* orthorhombic MgPb3Se2Te2 (Cmm2, orthorhombic): DFT (PBEsol) (remark: doubtful) directionally averaged hole effective mass (harmonic mean) 0.101 m_e
* Al2CS (I-42d): DFT-LDA (remark: doubtful) directionally averaged hole effective mass (harmonic mean) 0.497 m_e
* orthorhombic MgCuAgI4 (Aem2, orthorhombic): DFT (PBEsol) directionally averaged hole effective mass (harmonic mean) 0.751 m_e, configurational energy (I-4 ordering taken as zero) 1.937 meV per atom
* hexagonal SiP2O7 (P6_3/m, hexagonal), under biaxial strain of -2% in the (0001) plane: DFT (PBEsol) directionally averaged hole effective mass (harmonic mean) 1.882 m_e, strain energy Es 5.137 meV per atom, mean in-plane stress σ∥ (positive = tensile) -3.087 GPa
* 3C-SiC (F-43m): GLLB-SC directionally averaged hole effective mass (harmonic mean) 0.508 m_e [measured: hole mass 0.45 m_e (3C)]
* orthorhombic C2H10N2Se5 (P2_12_12, orthorhombic): rVV10 directionally averaged hole effective mass (harmonic mean) 2.396 m_e
* cubic MgNbRuAl (F-43m, cubic): r2SCAN meta-GGA (remark: doubtful) directionally averaged hole effective mass (harmonic mean) 0.352 m_e
* C8H4Cr2O8P2 (Cmce): r2SCAN+rVV10 (remark: doubtful) directionally averaged hole effective mass (harmonic mean) 5.276 m_e
* tetragonal CdZnGeSe4 (I-4, tetragonal): PBEsol+D3 (remark: doubtful) directionally averaged hole effective mass (harmonic mean) 0.285 m_e
* RbLiTeBr4Cl2 (C2), on the lattice of CsLiTeBr4Cl2: vdW-DF-cx (remark: doubtful) directionally averaged hole effective mass (harmonic mean) 6.592 m_e
* keatite (SiO2): MVS (remark: doubtful) directionally averaged hole effective mass (harmonic mean) 3.140 m_e
* monoclinic Rb2Na2Pb4SbAs3 (Cm, monoclinic), under biaxial strain of +1% in the (001) plane: DFT (PBEsol) (remark: doubtful: the gap is so narrow that the bands may be inverted) directionally averaged hole effective mass (harmonic mean) 0.411 m_e
* r-BN (R3m), +4.5% shear strain between [1-100] and [11-20]: GFN1-xTB (tight binding) (remark: doubtful) directionally averaged hole effective mass (harmonic mean) 1.297 m_e
* hexagonal AsCl5 (P6_3/mmc, hexagonal), keeping the SbCl5 lattice: MS0 (remark: doubtful) directionally averaged hole effective mass (harmonic mean) 5.671 m_e
* monoclinic C13H10N4O5 (C2, monoclinic): r2SCAN+D3(BJ)-ATM (remark: doubtful) directionally averaged hole effective mass (harmonic mean) 3.788 m_e
* monoclinic CdSn2O2I2 (C2/m, monoclinic): DFT-LDA directionally averaged hole effective mass (harmonic mean) 0.720 m_e
* tetragonal ZnSe (P4_2/mnm, tetragonal), under biaxial strain of -1.5% in the (100) plane: r2SCAN meta-GGA directionally averaged hole effective mass (harmonic mean) 0.376 m_e, strain energy Es 1.863 meV per atom, mean in-plane stress σ∥ (positive = tensile) -0.663 GPa [measured: unstrained ZnSe (zincblende, F-43m): hole mass 0.6 m_e]
* monoclinic Cu6V2S4TeSe3 (Cm, monoclinic), under biaxial strain of +1% in the (001) plane: r2SCAN meta-GGA directionally averaged hole effective mass (harmonic mean) 0.578 m_e, strain energy Es 0.801 meV per atom, mean in-plane stress σ∥ (positive = tensile) 0.727 GPa
* trigonal ordered Hg0.25Zn0.75S (P3m1, trigonal): DFT-LDA directionally averaged hole effective mass (harmonic mean) 0.350 m_e
* tetragonal Pb2ZnWO6 (I4/m, tetragonal): rSCAN (remark: doubtful) directionally averaged hole effective mass (harmonic mean) 0.657 m_e
* triclinic C4H4TlI3N2 (P-1, triclinic), -1.5% uniaxial deformation along [010]: HSE06+D3(BJ) (remark: doubtful) directionally averaged hole effective mass (harmonic mean) 2.611 m_e
* trigonal NaRhS2 (P-3m1, trigonal): r2SCAN-L directionally averaged hole effective mass (harmonic mean) 1.408 m_e
* alpha-CuGaO2, -0.75% uniaxial deformation along [11-20]: DFT (PBEsol) (remark: doubtful) directionally averaged hole effective mass (harmonic mean) 1.004 m_e
* ZrSiC2 (P3m1): DFT (PBEsol) directionally averaged hole effective mass (harmonic mean) 0.262 m_e
* rhombohedral MgAlGaHfO6 (R3, rhombohedral): r2SCAN+rVV10 (remark: doubtful) directionally averaged hole effective mass (harmonic mean) 2.620 m_e
* Ge2H4O2SSe (Pc): r2SCAN+D3(BJ)-ATM directionally averaged hole effective mass (harmonic mean) 1.044 m_e
* C6H6N2O2Te (P-1), at 2 GPa: rVV10 (remark: doubtful) directionally averaged hole effective mass (harmonic mean) 1.844 m_e
* macedonite (PbTiO3): r2SCAN meta-GGA directionally averaged hole effective mass (harmonic mean) 0.540 m_e
* rhombohedral Mg2GaAl3O8 (R3m, rhombohedral): mBJ (remark: doubtful) directionally averaged hole effective mass (harmonic mean) 2.658 m_e
* monoclinic RbKS5 (Cm, monoclinic), keeping the RbKSe5 lattice: vdW-DF-C09 directionally averaged hole effective mass (harmonic mean) 0.916 m_e
* trigonal RbCaSbBr6 (P312, trigonal): DFT-LDA (remark: doubtful: it relaxed to a cell whose proportions differ from the given one's by over 8%) directionally averaged hole effective mass (harmonic mean) 2.307 m_e
* rhombohedral Pb4CdSe3Te2 (R-3m, rhombohedral): r2SCAN meta-GGA directionally averaged hole effective mass (harmonic mean) 0.240 m_e